Computed values

compound & space group & case & functional & remark & result \\
\hline
RbKCd2Sb2 (rubidium potassium cadmium antimonide) & P-3m1 & - & rSCAN & - & calculated minimum vertical band gap 0.433 eV \\
TaIr intermetallic & Pnma & - & PET-OMat-S (machine-learned potential) & - & G_VRH 100.4 GPa; Hill Young's modulus EH 265.1 GPa; Poisson's ratio (Hill) 0.320; longitudinal acoustic velocity (polycrystalline average) 4.486 km s⁻¹; speed of sound (shear waves, polycrystal) 2.307 km s⁻¹; θD^el 302.6 K \\
CsPSSe2 & Immm & uniaxial [100] strain of -0.8% & HSE06 hybrid DFT & without LO-TO splitting & top zone-centre optical mode 529 1/cm \\
BaSb (barium antimonide) & C2/m & - & PET-OMAD-S (machine-learned potential) & without LO-TO splitting & top zone-centre optical mode 160 1/cm \\